## MnCoNi6 (P4/mmm, No. 123)
GGA-PBE results
D(E) averaged from about 0.4 eV below to about 0.4 eV above EF: 1.170 states/eV per atom
spin polarization ratio near the Fermi energy: -50.58 %
largest atomic spin magnetic moment: 3.296 μB

## VW (Cmmm), Ti substituting for V, 25% Ti
GGA-PBEsol results
D(E) averaged from about 0.4 eV below to about 0.4 eV above EF: 1.002 states/eV per atom

## ZrTiSe4 (P2/m, No. 10), neutral native zirconium interstitial (Zr_i), 24-atom simulation cell, +2.4% equibiaxial strain parallel to (100)
LDA results
D(E) averaged from about 0.4 eV below to about 0.4 eV above EF: 0.467 states/eV per atom

## GeSi3C3Sn (P3m1, No. 156), nitrogen on the carbon site (N_C) (next to 3 Si and 1 Sn), doped with 16.7% nitrogen
r2SCAN+D3(BJ) results
D(E) averaged from about 0.4 eV below to about 0.4 eV above EF: 0.157 states/eV per atom

## A15 Zr3Sn (Pm-3n), W substituting for Zr, 1 in 24
GGA-PBEsol results
D(E) averaged from about 0.4 eV below to about 0.4 eV above EF: 1.256 states/eV per atom

## HfNbAl6 (C2/m, No. 12)
r²SCAN results
D(E) averaged from about 0.4 eV below to about 0.4 eV above EF: 0.242 states/eV per atom

## RuCoNi2Si8 (P2/m, No. 10), zinc on the nickel site (Zn_Ni) (site 2 of 2), 1 in every 4 substituted
rSCAN results
D(E) averaged from about 0.4 eV below to about 0.4 eV above EF: 0.250 states/eV per atom

## NbSe2 (P63/mmc, No. 194)
PBE+D3(BJ) results
D(E) averaged from about 0.4 eV below to about 0.4 eV above EF: 0.595 states/eV per atom

## NbWMoReS8 (Pmm2)
SCAN results
D(E) averaged from about 0.4 eV below to about 0.4 eV above EF: 0.343 states/eV per atom

## L12 Pd3Fe (Pm-3m)
LDA results
D(E) averaged from about 0.4 eV below to about 0.4 eV above EF: 1.106 states/eV per atom
spin polarization ratio near the Fermi energy: -45.75 %
largest atomic spin magnetic moment: 3.117 μB
experiment: ordered moment = 2.72 μB (Cu3Au type, for Fe, ordered state)

## TiMoS4 (P-6m2, No. 187), neutral interstitial hydrogen (H_i), supercell of 24 atoms
LDA results
D(E) averaged from about 0.4 eV below to about 0.4 eV above EF: 0.246 states/eV per atom

## RuIrO4 (P-421m), neutral Ru-on-Ir antisite, 24-atom cell
SCAN results
D(E) averaged from about 0.4 eV below to about 0.4 eV above EF: 0.465 states/eV per atom

## RbAu4In6 (P-6m2, No. 187)
LDA results
D(E) averaged from about 0.4 eV below to about 0.4 eV above EF: 0.344 states/eV per atom

## SbAs7 (Pm, No. 6)
PBE+D3(BJ) results
remark: doubtful
D(E) averaged from about 0.4 eV below to about 0.4 eV above EF: 0.135 states/eV per atom

## WMoN2 (P3m1, No. 156), neutral tungsten vacancy defect (Vac_W) (site 1 of 2), supercell of 32 atoms
LDA results
D(E) averaged from about 0.4 eV below to about 0.4 eV above EF: 0.350 states/eV per atom

## Remeika phase Ca3Rh4Sn13, aluminum on the tin site (Al_Sn) (12-fold site), 1 in every 26 substituted
LDA results
D(E) averaged from about 0.4 eV below to about 0.4 eV above EF: 0.385 states/eV per atom

## ThP2 (Pnma, No. 62)
r²SCAN results
D(E) averaged from about 0.4 eV below to about 0.4 eV above EF: 0.164 states/eV per atom

## MoRe (R-3m, No. 166), neutral molybdenum vacancy defect (Vac_Mo), supercell of 32 atoms
GGA-PBE results
D(E) averaged from about 0.4 eV below to about 0.4 eV above EF: 1.000 states/eV per atom

## In2Ga4P3Sb3 (Pmm2, No. 25), neutral antisite gallium on the antimony sublattice (Ga_Sb) (site 2 of 2), supercell of 24 atoms
r2SCAN+SOC results
D(E) averaged from about 0.4 eV below to about 0.4 eV above EF: 0.159 states/eV per atom

## rock-salt HfN (Fm-3m, No. 225), sulfur on the nitrogen site (S_N), doped with 12.5% sulfur
WC results
D(E) averaged from about 0.4 eV below to about 0.4 eV above EF: 0.277 states/eV per atom

## TaSi2 (P3212), neutral Ta vacancy, 27-atom cell
r²SCAN results
D(E) averaged from about 0.4 eV below to about 0.4 eV above EF: 0.274 states/eV per atom

## RuCoNiAl (F-43m, No. 216), neutral antisite nickel on the cobalt sublattice (Ni_Co), supercell of 32 atoms
MS2 results
D(E) averaged from about 0.4 eV below to about 0.4 eV above EF: 0.651 states/eV per atom
spin polarization ratio near the Fermi energy: 11.52 %
cell spin magnetic moment: 16.99 μB
largest atomic spin magnetic moment: 1.310 μB

## TiNbAl6 (C2/m, No. 12)
GGA-PBE results
D(E) averaged from about 0.4 eV below to about 0.4 eV above EF: 0.320 states/eV per atom

## Ru3RhAl4 (Im-3m, No. 229), platinum on the rhodium site (Pt_Rh), 1 in every 4 substituted
GGA-PBEsol results
D(E) averaged from about 0.4 eV below to about 0.4 eV above EF: 0.632 states/eV per atom